Simulation summary

Q: What does r2SCAN give for BeO5Si2 (Ccc2)?
A: The density is 2.61 g/cm³, the energy above competing phases is 29 meV/atom and the cohesive energy is 6.41 eV/atom.

Q: What does r2SCAN give for AuGaTe4Zn2 (I-42m)?
A: The density is 6.44 g/cm³, the energy above competing phases is 20 meV/atom and the cohesive energy is 2.69 eV/atom.

Task: estimate the r2SCAN+U result for Cr19NdO48 (R3) (temperature: 150).
Answer: share of the heat-carrying phonons' scattering that is by four-phonon collisions at 150 K by the Boltzmann equation in r2SCAN+U 19.0 % and free path beyond which half of the heat is carried at 150 K by the Boltzmann equation in r2SCAN+U 59.4 nm

Q: What does HSE06, on the structure from r2SCAN, of the electrons alone, at long wavelengths give for Gd2O7Po2 (Fd-3m)?
A: The birefringence in HSE06 is 0.000 and the refractive index in HSE06 is 2.334.

Task: estimate the r2SCAN, from the Fermi surface result for B2MnTc (I4_1md).
Answer: mean plasma frequency 3.50 eV

Q: What does r2SCAN+U give for BiHfMnO5 (Pbam)?
A: The volume is 13.2 Å³ per atom.

Task: estimate the HSE06 result for CdV4O11 (C2/m).
Answer: theoretical band gap 3.63 eV

Q: What does perturbation theory (r2SCAN) give for AsSb9SiZn11 (P1) (temperature: 600, bands: hse06, carriers: holes, doping: 19)?
A: The electronic permittivity, as AMSET was given it is 24.3.

Q: What does r2SCAN give for La3N4RuS (Pnma)?
A: The largest atomic moment is 0.37 μB, the magnetisation is 0.00 T and the lead of parallel spins over the best other order is -6 meV per magnetic atom.

Q: What does r2SCAN give for the (110) surface plane of O2V (I4/m)?
A: The surface energy is 0.63 J/m².

Q: What does r2SCAN+rVV10 give for the (01-15) surface of Li3Pb2Lu3Te8 (R-3m)?
A: The surface energy is 0.45 J/m².

Q: What does PBEsol give for AsCHfTa (P-6m2)?
A: The bulk modulus is 213 GPa.

Q: What does Boltzmann equation in r2SCAN give for orthorhombic BaO3Si (temperature: 300)?
A: The mean width of the phonons, as a share of their frequency, at 300 K by the Boltzmann equation in r2SCAN is 8.26 %.

Q: What does r2SCAN give for Be2GeSiN4 (P-4m2) (temperature: 300)?
A: The lattice thermal conductivity along c at 300 K by the Boltzmann equation in r2SCAN is 52.67 W/(m K).

Task: estimate the r2SCAN result for Ge4In3Ir3 (Im-3m).
Answer: volume 18.4 Å³ per atom

Q: What does r2SCAN+rVV10 give for the (100) surface of TlBiTe2 (Fd-3m)?
A: The ionization potential is 4.82 eV.

Q: What does r2SCAN give for Al16N17Sc (Cmc2_1)?
A: The bulk modulus is 206 GPa.

Q: What does r2SCAN+D4 give for Ge2P4Ta (R3m)?
A: The net moment is 0.00 μB per atom.

Q: What does HSE06, on the structure from r2SCAN+rVV10 give for HfNOSe2Ta (P2_1)?
A: The electronic permittivity in HSE06 is 9.32.

Q: What does r2SCAN give for NdSSbTh (R3m)?
A: The energy of formation is -1.69 eV per atom.

Task: estimate the HSE06 result for O12Ra4SnTi2Zr (P6_3mc).
Answer: volume 14.4 Å³ per atom

Task: estimate the r2SCAN result for CNbTa (P3m1).
Answer: density 11.33 g/cm³, energy above competing phases 3 meV/atom, cohesive energy 7.98 eV/atom and states at Fermi level 0.23 per eV per atom

Q: What does HSE06 give for CdInO6SbSr (R3)?
A: The volume is 13.9 Å³ per atom.

Q: What does r2SCAN give for WIrBe2 (Fm-3m)?
A: The reflectance at 58.4 nm by TDDFT is 34.5 %, the reflectance at 30.4 nm by TDDFT is 1.04 %, the depth of absorption at 58.4 nm by TDDFT is 6.0 nm and the depth of absorption at 30.4 nm by TDDFT is 12.9 nm.

Q: What does r2SCAN give for the (001) surface of GeSi4C5 (I-4) (remark: may be polar)?
A: The surface energy is 3.39 J/m².

Task: estimate the r2SCAN result for MgGeTeO6 (P42nm) (temperature: 300).
Answer: lattice thermal conductivity along c at 300 K by the Boltzmann equation in r2SCAN 26.99 W/(m K)

Q: What does HSE06 give for AlAsSeZn (R3m) (temperature: 300, grain: 20)?
A: The lattice thermal conductivity in its best direction at 300 K by the Boltzmann equation in HSE06 is 19.10 W/(m K), the mean lattice thermal conductivity with one isotope of each element at 300 K by the Boltzmann equation in HSE06 is 18.96 W/(m K), the share of the heat-carrying phonons' scattering that is by four-phonon collisions at 300 K by the Boltzmann equation in HSE06 is 12.1 %, the free path beyond which half of the heat is carried at 300 K by the Boltzmann equation in HSE06 is 93.6 nm, the lattice thermal conductivity along a at 300 K by the Boltzmann equation in HSE06 is 19.10 W/(m K) and the lattice thermal conductivity along b at 300 K by the Boltzmann equation in HSE06 is 19.10 W/(m K).

Q: What does HSE06 give for AcO4V (P2_1/c)?
A: The theoretical least direct gap is 5.42 eV.

Task: estimate the HSE06 result for BeCl2 (P-4m2).
Answer: theoretical least direct gap 6.72 eV

Q: What does r2SCAN give for As2CaSi7 (P-4m2)?
A: The theoretical band gap is 0.14 eV.

Task: estimate the r2SCAN result for MoRe2Ti (Fm-3m).
Answer: mean ε2 of the transitions between bands from 800 to 2500 nm 62.4, mean absorption of a small sphere in water from 700 to 1350 nm 2.7 μm² per μm³ and mean absorption of a small sphere in water from 400 to 700 nm 9.4 μm² per μm³

Task: estimate the r2SCAN, with independent particles result for Ta3Ge (Pnma).
Answer: film's extinction coefficient k at 193 nm 2.42, film's refractive index n at 193 nm 2.01 and thickness for an optical density of 3 at 193 nm 43 nm